First-principles data

compound  space group  system  theory  remark  result
one V atom on free-standing graphene with a 21.8° tilt boundary of pentagons and heptagons  -  -  RPBE on r2SCAN+rVV10 geometries  the same calculation in r2SCAN+rVV10 missed its lab check  binding strength at the deepest site, measured from the isolated atom (positive if bound) 1.33 eV; energy of the transition state for crossing the sheet, with the free atom as zero 2.54 eV; energy at the most stable site relative to an adatom on the pristine sheet -0.67 eV; transition-state energy of through-layer migration, adatom on the pristine layer as reference 3.20 eV
H-covered GaN(0001), with one In atom in the nearest like top site that isn't bonded to the site  -  reaction H* + H* → H2(g) (recombinative desorption) at two neighbouring top atoms (Ga-H and Ga-H), H on three top atoms in four, 1.05 nm² cell  r2SCAN+rVV10  not checked against measurements  net reaction energy to the desorbed, separated products 2.41 eV
Hf(NH3)Cl4(ads) on HfN(100) with Hf/N termination  -  -  rev-vdW-DF2  this method missed its lab check; the program warned about an electronic state  formation energy relative to Hf(s), HCl(g), NH3(g) and H2(g) -11.09 eV
the transition state of the gas-phase reaction CH3CH2SH + Si(OCH3)(OSiH3)3 → Si(OH)(OSiH3)3 + CH3CH2SCH3  -  singlet path; second reactant: a molecular model of a methoxy group; surface modeled: silica  ωB97X-D3(BJ)  -  H-S distance (breaking bond) 1.83 Å; order of the breaking hydrogen-sulfur bond from Mayer analysis 0.36; C-O distance (breaking bond) 2.05 Å; order of the breaking carbon-oxygen bond from Mayer analysis 0.31; incipient H–O bond distance 1.05 Å; Mayer bond order between the bond-forming H and O atoms 0.66
In-Gd co-doped wurtzite AlN with 12.5% In and 12.5% Gd on the cation sites  -  stress-free, one quasi-random Al36In6Gd6N48 cell  r2SCAN  -  basal-plane static dielectric constant at fixed strain 9.49; ε_33^S (static) 11.51
a (110) superlattice of perovskite SrTiO3 and LaAlO3  -  2 and 2 cation planes in turn, stress-free, space group P2/m  PBEsol  not checked against measurements  lowest zone-centre optical mode frequency (40-atom cell, LO–TO splitting neglected) 38 cm^-1; highest zone-centre optical phonon frequency in the 40-atom cell without LO-TO splitting 823 cm^-1
gas-phase reaction PMe2(vinyl) → PMe2 + vinyl  -  -  ωB97M(2)//PBE0-D3(BJ)  not checked against measurements  bond dissociation enthalpy (BDE) at 298 K 353.2 kJ mol⁻¹
gas-phase dissociative electron attachment e⁻ + GaMe2(nBu) → GaMe2 + nBu⁻  -  -  B2GP-PLYP-D3(BJ)//ωB97X-D3(BJ)  not checked against measurements  thermodynamic threshold energy at 0 K 3.16 eV
reaction Ir(EtCp)(cod)* → Ir(cyclo[CCH2CH2CHCHCH2CH2CH])(EtCp)* + H* on Ir(111) precovered with 7.4 O per nm²  -  1.61 nm² cell, cod: 1,5-cyclooctadiene  harmonic transition-state theory on rev-vdW-DF2  this method missed its lab check on clean surfaces' barriers; includes a transfer of charge that depends on the cell, and is probably overstated; may be too fast, as any rise to the separated fragments isn't counted  log₁₀ of the forward rate constant k_f (s⁻¹) at 200 °C 2.2; log₁₀ of the forward rate constant k_f (s⁻¹) at 300 °C 4.1; log₁₀ of the forward rate constant k_f (s⁻¹) at 400 °C 5.4
amorphous TiO2  -  reaction Ti-O + NH3 → Ti-NH2 + H-O of one molecule with one Ti-O bond, at one 1.92 Å bond picked as typical, with the attacked Ti bonded to 6 O, and the leaving O to 3 Ti at angles of 97° and 155° to the bond  r2SCAN+rVV10  a learned potential made the glass; other bonds change too  zero-point contribution to the precursor-state energy (referenced to the gas-phase molecule and pristine glass) 0.19 eV
amorphous indium gallium oxide with an atomic In:Ga ratio of 2:1  -  In atom (bonded to 6 O; 3.70 Å from the defect) at an O vacancy holding one H (charge +1; as H on metal; the missing O was bonded to 1 In and 2 Ga; nearest metals Ga at 2.1 Å, Ga at 2.5 Å, In at 3.1 Å, Ga at 3.2 Å and Ga at 3.6 Å)  HSE06 on r2SCAN geometries  such values missed their lab check, which had only other elements; a learned potential made the glass  QCC C_Q for In-115 -130 MHz
diamond cubic Si  Fd-3m  B on Si's site, charge -1  r2SCAN  -  separation between the boron atom and each of its 4 nearest silicon atoms 2.08 Å; force constant k of the B–Si stretch (4 nearest Si atoms) 6.3 eV/Å²
substitutional N at the O site in amorphous InGaZnO4 quenched at 3 K/ps  -  at an O site originally bonded to Ga at 1.89 Å, Ga at 1.89 Å, Ga at 1.92 Å  r2SCAN  a learned potential made the glass; not checked against measurements, and a related check on crystals missed; a single hole may be bound too weakly; one site in one model; includes a lasting rearrangement of the glass  effective U parameter (correlation energy) -0.41 eV
amorphous HfO2 MIM capacitor with Pt(111) electrodes  -  Hf atom (bonded to 6 O at 2.05 to 2.44 Å and 2 Pt at 2.99 to 3.43 Å; 3.0 Å into the amorphous HfO2 from the electrode's outer plane) in a stack  PBEsol ΔSCF on r2SCAN geometries  atoms' shifts narrowly missed their lab check; one small model of the interface; the stack has a lower, rebuilt form; the oxide's binding energies are probably too high  ΔE_B(Hf 4f) relative to HfF4 vapor (solid referred to the Fermi level, vapor to the vacuum level) -9.26 eV
reaction Ru(Me-amd)2(CO)2* + H* → Ru(Me-amd)(CO)2* + HMe-amd* on Ru(10-15)  -  HMe-amd: N,N'-dimethylacetamidine, Me-amd: N,N'-dimethylacetamidinate  RPBE//rev-vdW-DF2  this method puts whole depositions too far uphill  reaction energy with each species adsorbed separately -1.45 eV
the aqueous cleavage of the Ga-P bond of GaCl2(H2O)-PH2 (a cluster model of GaP) by water  -  3 further explicit waters, in pure water, hydrolysis  ωB97M-V/SMD//B3LYP-D4  this method missed its lab check; the change with temperature is unreliable; the metal has fewer neighbors than in many solids, so may react far more easily than its film; the metal may hold too few waters; ωB97M-V's barriers on metals are below measured ones  maximum Gibbs energy rise from the reactants or any minimum to a later transition state at 80 °C 68.8 kJ mol⁻¹; log10(k_Eyring/s⁻¹) per bond at 80 °C in pure water 2.7; maximum Gibbs energy rise from the reactants or any minimum to a later transition state at 160 °C 82.9 kJ mol⁻¹; log10(k_Eyring/s⁻¹) per bond at 160 °C in pure water 3.0